Simulation summary

VHfO4 (I-4m2, #119), spins antiparallel between neighbouring (101) planes by PBEsol → mass density 6.544 g cm⁻³, mean nearest-neighbour (NN) spacing 1.892 angstrom
Al3B5N8 (Imm2, #44), 1.5 GPa by PBE+D3(BJ) → mass density 2.939 g cm⁻³, mean nearest-neighbour (NN) spacing 1.576 angstrom, minimum first-shell coordination distance d_min of Al 1.685 angstrom, largest Al–ligand distance in the first coordination shell 1.777 angstrom, relative volume change -16.52 %
Ta2As3 (C2/m, #12) by PBEsol → mass density 10.53 g cm⁻³, mean nearest-neighbour (NN) spacing 2.567 angstrom, lattice constant a 13.65 angstrom, unit-cell parameter b 3.311 angstrom, unit cell dimension c 9.929 angstrom, ∠(a, c) of the conventional cell 124.4 degrees
SnCs2I6 double perovskite, -1.5% biaxial strain parallel to (001) by PBEsol → mass density 5.003 g cm⁻³, mean nearest-neighbour (NN) spacing 3.125 angstrom, minimum first-shell coordination distance d_min of I 2.864 angstrom, largest I–ligand distance in the first coordination shell 2.878 angstrom, out-of-plane strain normal to (001) 1.809 %
Be3Cd3SSe5 (P3m1, #156) by PBE → mass density 4.846 g cm⁻³, mean nearest-neighbour (NN) spacing 2.345 angstrom, lattice constant a 3.950 angstrom, unit cell dimension c 20.07 angstrom, mean distance between the beryllium site and the 4 closest atoms 2.330 angstrom
B2 NiSi by PBE → mass density 6.303 g cm⁻³, mean nearest-neighbour (NN) spacing 2.458 angstrom, lattice constant a 2.838 angstrom, mean distance between the nickel site and the 8 closest atoms 2.458 angstrom; vs expt.: NiSi (B31 (MnP type), Pnma): density 5.86 g/cm³
4H-Cu (P63/mmc) by PBEsol → mass density 9.320 g cm⁻³, mean nearest-neighbour (NN) spacing 2.518 angstrom, lattice constant a 2.523 angstrom, unit cell dimension c 8.214 angstrom, mean distance between the copper site and the 12 closest atoms 2.520 angstrom; vs expt.: Cu (cubic, Fm-3m): density 8.93 g/cm³ (298 K)
Mn3SeO6 (R3, #146) by PBEsol → mass density 5.279 g cm⁻³, mean nearest-neighbour (NN) spacing 1.914 angstrom, lattice constant a 5.183 angstrom, unit cell dimension c 13.79 angstrom, mean distance between the selenium site and the 6 closest atoms 2.048 angstrom
MgCsBr3 (P63/mmc, #194) by PBEsol → mass density 4.125 g cm⁻³, mean nearest-neighbour (NN) spacing 2.885 angstrom, lattice constant a 7.551 angstrom, unit cell dimension c 6.471 angstrom, mean distance between the magnesium site and the 6 closest atoms 2.662 angstrom
InSbPAs (Pmm2, #25) by PBE → mass density 5.814 g cm⁻³, mean nearest-neighbour (NN) spacing 2.674 angstrom, lattice constant a 4.105 angstrom, unit-cell parameter b 5.510 angstrom, unit cell dimension c 4.324 angstrom, mean distance between the antimony site and the 4 closest atoms 2.736 angstrom
TiZrSn2O6 (Pmm2, #25) by PBE → mass density 5.447 g cm⁻³, mean nearest-neighbour (NN) spacing 2.008 angstrom, lattice constant a 3.961 angstrom, unit-cell parameter b 7.853 angstrom, unit cell dimension c 4.632 angstrom, mean distance between the tin site and the 4 closest atoms 2.408 angstrom
Pt3Zn3Ga2 (Pm) by PBE → mass density 12.56 g cm⁻³, mean nearest-neighbour (NN) spacing 2.612 angstrom, lattice constant a 5.142 angstrom, unit-cell parameter b 4.336 angstrom, unit cell dimension c 5.479 angstrom, ∠(a, c) of the conventional cell 94.98 degrees
PbTa3 (Pm-3n, #223) by PBEsol → mass density 16.65 g cm⁻³, mean nearest-neighbour (NN) spacing 2.733 angstrom, lattice constant a 5.309 angstrom, mean distance between the lead site and the 12 closest atoms 2.968 angstrom
β-In2Se3 (R-3m) by PBE+D3(BJ) → mass density 6.215 g cm⁻³, mean nearest-neighbour (NN) spacing 2.720 angstrom, lattice constant a 3.977 angstrom, unit cell dimension c 27.30 angstrom, mean distance between the indium site and the 6 closest atoms 2.805 angstrom; vs expt.: a = 4.025, c = 28.762 Å (α (rhombohedral, R)); In2Se3 (P63/mmc): density 5.67 g/cm³
ScAlB2N4 (R3m) by PBEsol → mass density 3.491 g cm⁻³, mean nearest-neighbour (NN) spacing 1.682 angstrom, lattice constant a 2.891 angstrom, unit cell dimension c 29.48 angstrom, mean distance between the scandium site and the 4 closest atoms 1.996 angstrom
ZrSrO3 (Amm2, #38) by PBE → mass density 5.191 g cm⁻³, mean nearest-neighbour (NN) spacing 2.172 angstrom, lattice constant a 4.158 angstrom, unit-cell parameter b 5.881 angstrom, unit cell dimension c 5.936 angstrom, mean distance between the zirconium site and the 6 closest atoms 2.089 angstrom; vs expt.: ZrSrO3 (Pnma): density 5.48 g/cm³